Calculated properties

r²SCAN+rVV10 predicts that the ordered Mg₀.₅Hg₀.₂₅Zn₀.₂₅Se(102) surface (I4̄2m) has a surface energy σ of 0.53 J/m^2.